Calculated properties

orthorhombic Sn₃Zn₃Y₂ (Pmmm) | r2SCAN | permittivity at 633 nm (ε1): -14 | permittivity at 633 nm (ε2): 28